Calculated properties

When CoTi5 (P6_3/mmc) is calculated with MEAM (force field) (remark: doubtful: it relaxed to a cell whose proportions differ from the given one's by over 8%; without LO-TO splitting), the highest Γ-point phonon frequency is 400 cm-1. When an Al substitutional on Hg in HgAg2GeTe4 (I-4) (1/4 substitution) is calculated with DFT-r2SCAN, the lattice parameter along the a axis is 6.427 Å, the c lattice constant is 12.46 Å, the average bond length at the dopant site (4 nearest neighbors) is 2.660 Å and the change in average atomic volume is -0.522 %.